Computed values

| Formula | System | Functional | Mean distance from H to 3 Al neighbours (for the defect's H) [Å] |
|---|---|---|---|
| 2H-aluminum nitride | H interstitial, charge state -1, C_3v symmetry | RPBE at r2SCAN's lattice | 1.758 |